Computed values

crystal  symmetry  system  functional  WF [eV]  measured
TaPd12  Im-3  (211) surface  r2SCAN  4.72  -
(131) WSi2 surface  Cccm, No. 66  -  r2SCAN  4.48  WSi2 (I4/mmm): work function = 4.7 eV (300 K)
(211) YCo4B4 surface  P4_2/nmc, No. 137  -  r2SCAN  4.18  -
(210) La3GeC surface  Pm-3m, No. 221  -  r2SCAN+rVV10  2.45  -
(100) ZrPtGe surface  Pnma, No. 62  -  r2SCAN  3.01  -
(001) ZrTiBi surface  I4/mmm, No. 139  -  r2SCAN+rVV10  3.23  -
(001) Zr2Cd3 surface  I4/mmm, No. 139  -  r2SCAN  3.65  -
(001) Hf11Au6N6 surface  Pmmn, No. 59  -  r2SCAN  4.06  -
(001) Hf2Bi2N surface  I4/mmm, No. 139  -  vdW-DF-cx  4.65  -
(10-10) Ho3Pt2 surface  R-3, No. 148  -  r2SCAN  3.37  -
(0001) Ac5Ge3 surface  P6_3/mcm, No. 193  -  r2SCAN+rVV10  2.29  -
(001) MgNi2Si2 surface  I4/mmm, No. 139  spin polarisation off  r2SCAN  3.42  -